DFT results

## gas-phase ion-pair formation e⁻ + TeCl(NEtMe) → TeCl⁻ + NEtMe⁺ (rearranged) + e⁻
B2GP-PLYP-D3(BJ)//ωB97X-D3(BJ) results
remark: not checked against measurements
thermodynamic threshold (T = 0 K): 4.90 eV

## gas-phase electron–LaI2(OH) collision process yielding the LaI(OH)⁺ fragment ion, a neutral I atom and 2 free electrons
B2GP-PLYP-D3(BJ)//ωB97X-D3(BJ) results
remark: not checked against measurements
thermodynamic threshold (T = 0 K): 9.43 eV

## ScAl3 (Pm-3m, No. 221), Co substituting for Sc at the (111) superlattice intrinsic stacking fault (SISF), R = 1/3[-1-12]
r2SCAN results
Bader charge on Co at the site closest to the fault plane: -1.95 e
nearest-neighbour distance of Co at the site closest to the fault plane: 2.426 Å
Q_Bader(Co), far from the fault: -2.32 e
nearest-neighbor distance of Co far from the fault: 2.397 Å
ΔV_rel at a site remote from the fault plane: -7.7 Å³

## Si3N4-on-silicon system with (111) substrate orientation, N dangling bond (backed by three Si) (charge -1; 5.1 Å into the amorphous Si3N4 from the interface; nearest its centre are N at 0.0 Å, Si at 1.7 Å and Si at 1.8 Å) in a stack
PBEsol on HSE06 geometries results
remark: atoms' shifts narrowly missed their lab check; one small model of the interface
defect-induced Si 2p core-level binding energy shift (initial-state approximation, single atom at 3.4 Å from the defect centre, higher-valued of 2 groups there): -0.39 eV

## hydroxylated rutile SnO2(110), with 4.7 terminal OH and 4.7 bridging OH per nm², after replacing 7.0 OH per nm² by F, reaction OH(surface) + HF(g) → F(surface) + H2O(g), 1.29 nm² supercell
rev-vdW-DF2//r²SCAN+rVV10 results
remark: not checked against measurements; sensitive to the slab's thickness
mean energy of reaction for building up this coverage from zero: -0.05 eV
coverage-averaged reaction energy, 4.7 nm⁻² → this coverage: 0.24 eV

## AlAs, interstitial oxygen atom, charge state -2, free-carrier scattering neglected, defect concentration 1 × 10²⁰ cm⁻³, T = 300 K, RTA
PBEsol (partly with r²SCAN force constants) + T-matrix and Boltzmann transport results
remark: the same calculation in r2SCAN missed its lab check on dopants that give free carriers; the defect's scattering is probably a little low
frequency below which phonons carry 50% of the heat: 1.4 THz
MFP below which phonons contribute 50% of the lattice thermal conductivity: 450 nm

## wurtzite ZnO (P63mc), Cu on Zn's site next to N on O's site, charge +2, spin 1, about Cs symmetry, nucleus: Cu with 2 O at 1.85 Å and 1 N at 1.87 Å, part of the defect, 1.87 Å from the atom with the most spin
DD-PBE0 on HSE06 geometries results
remark: transition-metal guests' couplings missed their lab check; much of the isotropic part may be the PAW potential's error; the orbital term is left out, and may be large
copper-63 isotropic hyperfine parameter: -240 MHz

## gas-phase reaction Ru(C2H5)Cp(CO)2 + SiF(OSiH3)3 → RuCpF(CO)2 + Si(OSiH3)3(CH2CH3), second reactant: a molecular model of a fluoride; surface modeled: silica
r²SCAN-D4//ωB97X-D3(BJ) results
remark: not checked against measurements; part of the path wasn't followed, so the barrier may be higher
activation enthalpy ΔH‡ at 298 K for the singlet pathway from isolated reactants: 196.3 kJ/mol

## SiH(GeH3)2-GeH3 + CH3C(O)OOH reaction in water (Si-Ge bond oxidation, cluster model of SiGe), reactants plus 3 explicit H2O, etchant conc. 1 M, multistep oxidative route
ωB97M-V/C-PCM//B3LYP-D4 results
remark: this method missed its lab check; the change with temperature is unreliable; ωB97M-V's barriers for Ge and SiGe are far above those from measured etch rates
log10 of the Eyring rate constant per bond (s⁻¹) at 80 °C and 1 M etchant: -8.2

## Sb-substituted polar orthorhombic ZrO2 with Sb on 6.25% of cation sites and 1.56% of the O sites vacant to compensate it, stress-free, single Zr30Sb2O63 special quasirandom structure, collective polarization reversal through the nonpolar tetragonal intermediate
PBEsol results
remark: the same calculation in r2SCAN+rVV10 missed its lab check; real films switch at far lower fields
ideal coercive field from the steepest point of the switching energy profile, forward: 13.5 MV/cm
theoretical intrinsic coercivity from the steepest slope of the polarization-reversal path, backward: 5.4 MV/cm

## Mo (Im-3m), C migration by the interstitial mechanism, path: the lowest for long-range travel
r2SCAN results
remark: the same calculation in PBEsol missed its lab check
ΔV_m (> 0 if the migration barrier rises under compression): 1.0 Å³
lowest slope of migration energy vs. tensile biaxial strain in the (110) plane among hop orientations: -64 meV/%
dE_m/dε for in-plane biaxial strain, (110) plane (ε > 0 in tension, max. over orientations): 69 meV/%
minimum strain derivative of the migration barrier over orientations, uniaxial stress along [100] (tensile strain positive): -67 meV/%
highest change in migration barrier per unit tensile strain over all orientations, uniaxial stress along [100]: 108 meV/%

## gas-phase electron–ReO2Cl3 collision process yielding the ReO2Cl2⁺ fragment ion, a neutral Cl atom and 2 free electrons
ωB97M-V//ωB97X-D3(BJ) results
remark: not checked against measurements
thermodynamic threshold (T = 0 K): 10.82 eV

## Rh (Fm-3m, No. 225), pure shear stress on the (110) plane in the [001] direction
PBEsol results
remark: past the first instability in r2SCAN
shear stress (true) at 14% applied shear strain: 26.1 GPa
shear stress (true) at 17.5% applied shear strain: 30.2 GPa
shear stress (true) at 21% applied shear strain: 33.2 GPa
shear stress (true) at 24.5% applied shear strain: 35.2 GPa
shear stress (true) at 28% applied shear strain: 36.1 GPa
shear stress (true) at 29.8% applied shear strain: 36.0 GPa

## amorphous In-Ga-Zn-O (In:Ga:Zn = 1:1:4), O atom (bonded to 1 In and 3 Zn; 3.79 Å from the defect) at interstitial H (charge -1; as a hydroxyl; nearest metals Zn at 2.2 Å, Zn at 2.7 Å, In at 2.7 Å, Zn at 2.7 Å and Zn at 2.8 Å)
r2SCAN results
remark: not checked against measurements; a learned potential made the glass; it may ionize in a larger cell; metals trap two of the electrons, and in HSE06 such forms are almost never as stable as charge +1; without the cell's charged background, about 0.2 eV higher per unit of positive charge; with the core hole its sign may differ
O 1s binding energy shift without final-state effects, relative to the O average in the defect-free film: -0.18 eV
ΔE_B(O 1s, initial state) with respect to the same site in the defect-free cell: -0.28 eV

## one NO molecule on free-standing monolayer h-BN with a six-atom hole (one ring) whose 6 rim atoms each carry one H, dissociated and chemisorbed
rev-vdW-DF2 on r²SCAN+rVV10 geometries results
remark: bonds of the sheet break open; the molecule pulls one of the sheet's atoms from its place; one such state, which may not be the lowest
net spin moment: 1 μB

## bond scission of adsorbed PF2O that gives PF2* and O* on platinum (111)
harmonic transition-state theory on RPBE//rev-vdW-DF2 results
200 °C forward rate constant, log10(k/s⁻¹): -10.7
300 °C forward rate constant, log10(k/s⁻¹): -6.6
400 °C forward rate constant, log10(k/s⁻¹): -3.8
log10 of the reverse rate constant in s⁻¹ at 300 °C, per site at unit coverages: 1.9

## gas-phase reaction MoF5Cl → MoF5 + Cl
a collision-limit estimate on r²SCAN-D4//PBE0-D3(BJ) results
remark: not checked against measurements
log10 of the upper limit to the high-pressure-limit rate constant (s⁻¹) at 200 °C: -9.7
log10 of the upper limit to the high-pressure-limit rate constant (s⁻¹) at 300 °C: -4.9
log10 of the upper limit to the high-pressure-limit rate constant (s⁻¹) at 400 °C: -1.6

## ZnGaInO4 (P2/m, No. 10), indium vacancy defect complexed with an oxygen vacancy defect, in the cation-ordered cell, at the In site with 6 O nearest neighbours (average bond 2.19 Å) and the O site with 3 In and 1 Zn nearest neighbours (average bond 2.12 Å), spin moment 1 μB for charge +2 and 2 μB for charge +1, with the charge-+1 state metastable
HSE06 results
remark: one charge is never the lowest (negative U); such barriers missed their lab check, and real ones can be far lower
hole capture barrier E_b (classical, CCD, initial charge state q = +1): 1.09 eV

## dissociation of adsorbed AlCl into adsorbed Al and Cl on Ni(111)
harmonic transition-state theory on optB88-vdW//rev-vdW-DF2 results
remark: the same calculation in rev-vdW-DF2 missed its lab check on barriers
200 °C forward rate constant, log10(k/s⁻¹): 3.3
300 °C forward rate constant, log10(k/s⁻¹): 4.9
400 °C forward rate constant, log10(k/s⁻¹): 6.0
log10 of the reverse rate constant in s⁻¹ at 300 °C, per site at unit coverages: 10.6
log10 of the reactive sticking coefficient at 300 °C: 0.0

## first intermediate of Si–O bond scission in Si(OH)3-OSiH3 (SiO2 cluster model) by H3PO4 in water, 3 further explicit waters, etchant at 1 mol/L, associative path; at this point: adduct
ωB97M-V/SMD//B3LYP-D4 results
Si–O(leaving group) Wiberg bond index: 0.60
IAO partial charge of the central Si: 1.88 e
IAO partial charge of the leaving oxygen atom: -1.04 e

## amorphous In-Ga-Zn-O (In:Ga:Zn = 1:2:1), Ga atom (neighbours O at 1.82, 1.84, 1.85 and 1.90 Å; nearest metal Zn at 3.17 Å; 4.66 Å from the defect) at an O vacancy (charge +1; the missing O was bonded to 2 Ga and 1 Zn; nearest metals Zn at 1.8 Å, Ga at 1.8 Å, Ga at 2.9 Å, Ga at 3.2 Å and Ga at 3.2 Å)
LAK on r²SCAN geometries results
remark: a learned potential made the glass; this form is never the stable one in HSE06
s-orbital spin population in the atom's PAW sphere: 0.002 electrons
p spin population ρ_p inside the atom's PAW sphere: 0.002 electrons
d-projected spin population within the atomic PAW sphere: 0.001 electrons

## Si-terminated tetragonal WSi2(112) with an adlayer of O atoms, supercell area of 1.24 nm²
r²SCAN+rVV10//rev-vdW-DF2 results
remark: not checked against measurements; lies above a mixture of thinner and denser layers in rev-vdW-DF2
ΔE_f per adsorbate at 2.4 nm^-2 vs. O2(g), mean: -3.63 eV
ΔE_f per adsorbate at 4.8 nm^-2 vs. O2(g), mean: -3.69 eV

## the reaction Ti(cyclo[CCHCHCHCH])(CH3)2(Cp)* → Ti(CH3)2(Cp)* + cyclo[CCHCHCHCH]* on N/Ti-terminated TiN(100)
r²SCAN+rVV10//rev-vdW-DF2 results
remark: the same calculation in rev-vdW-DF2 missed its lab check; only an estimate, as no saddle converged
E_a from the adsorbed reactant: 0.68 eV

## amorphous SiO2 with 4.1 OH per nm², C atom (in a molecule with no bond to the surface; bonded to H, O and C) of intact adsorbed butanal, coverage 0.69 per nm²
r²SCAN ΔSCF on r²SCAN+rVV10 geometries results
remark: not checked against measurements; one small patch, and a learned potential made the glass; the surface is metastable, as it has a lower form; at best metastable, as a reacted form is lower; less sure, as electrons probably drifted into a level that the hole pulls down
core-level C 1s binding-energy shift (relative to C bonded to H, O and C in gaseous butanal): 0.21 eV
final-state (screening) part of the C 1s shift (relative to C bonded to H, O and C in gaseous butanal): -1.02 eV

## MgCu2 (Fd-3m), r2SCAN structure
LAK + Boltzmann transport with a constant mean free path results
remark: not checked against measurements
transverse orbital magnetoresistance ratio averaged over three axes for field times mean free path of 100 T nm: 3.3 %
transverse orbital magnetoresistance ratio averaged over three axes for field times mean free path of 1000 T nm: 55 %
orbital LMR at B × MFP = 100 T nm (mean of three axes): 1.4 %
orbital LMR at B × MFP = 1000 T nm (mean of three axes): 24 %

## amorphous In-Ga-Zn-O (In:Ga:Zn = 5:1:3), In atom (with a share of the trapped electrons; neighbours O at 2.21, 2.21, 2.22, 2.22 and 2.27 Å; nearest metal In at 2.84 Å; 2.5 Å from the defect) at an O vacancy holding one H (charge -1; as H on metal; the missing O was bonded to 3 In and 1 Zn; nearest metals In at 1.9 Å, Zn at 2.3 Å, In at 2.3 Å, In at 2.5 Å and In at 3.7 Å)
HSE06 on r²SCAN geometries results
remark: such values missed their lab check, which had only other elements; a learned potential made the glass; it may ionize in a larger cell; metals trap two of the electrons, and in HSE06 such forms are almost never as stable as charge +1
¹¹⁵In C_Q: 88 MHz
asymmetry parameter η of the electric field gradient tensor: 0.86

## a free-standing (011) film of 8 cation layers cut from polar orthorhombic (Pca21) Hf0.5Zr0.5O2, polar axis c, Hf and Zr in alternate planes, at -3% biaxial strain, with 1 × (OH⁻ added on the positive face and H⁺ added on the negative face) per 35 Å² cell
r²SCAN on r²SCAN+rVV10 geometries results
remark: not checked against measurements; sensitive to the arrangement of H
vacuum level (VL) offset of the +P face with respect to the −P face: 0.91 eV

## Ca/Zr co-doped zinc-blende AlN (4.17% Ca and 4.17% Zr, as fractions of cation sites), cell and ions relaxed to zero stress, single Al44Ca2Zr2N48 SQS cell
LDA results
remark: not checked against measurements
cell length a: 4.400 Å

## β-Si3N4, phosphorus-on-silicon substitution, charge -2, spin 1/2, about C1 symmetry, nucleus: N with 2 Si at 1.64 Å, 2.45 Å from the atom with the most spin
HSE06 results
remark: this charge is never the stable one
isotropic part of the nitrogen-14 hyperfine tensor: 37.6 MHz
¹⁴N dipolar HFCC A_dip (A∥ = A_iso + 2A_dip): 4.47 MHz
e²Qq/h (¹⁴N): -1.45 MHz
η_Q: 0.49
spin density integrated over the atom's Voronoi cell: 0.102 electrons
s-orbital spin population in the atom's PAW sphere: 0.013 electrons

## the gas-phase dissociative ionization e⁻ + SiH2(OSiMe3) → SiH(OSiMe3) + H⁺ + 2 e⁻
B2GP-PLYP-D3(BJ)//ωB97X-D3(BJ) results
remark: not checked against measurements
thermodynamic threshold (T = 0 K): 16.01 eV

## adsorbed methanol (MeOH) on the bare (10-10) facet of AlN, molecular adsorption, coverage 1.08 nm⁻²
RPBE-D3//r²SCAN+rVV10 results
remark: not checked against measurements; at best metastable, as a reacted form is lower in r2SCAN+rVV10
adsorption energy, negative when adsorption is favourable: -1.37 eV

## gas-phase reaction CH4 → CH3 + H
a collision-limit estimate on CCSD(T)//PBE0-D3(BJ) results
remark: not checked against measurements
log10 of the upper limit to the high-pressure-limit rate constant (s⁻¹) at 200 °C: -31.0
log10 of the upper limit to the high-pressure-limit rate constant (s⁻¹) at 300 °C: -22.6
log10 of the upper limit to the high-pressure-limit rate constant (s⁻¹) at 400 °C: -16.6